tetragonal V3TaTi4N4 (space group I4mm, No. 107) was studied in DFT (PBEsol) (remark: doubtful: the cell and its end members may not have kept one structure), where its energy of mixing from TiVN and TiTaN in the P4/nmm structure equals 33.82 meV/atom.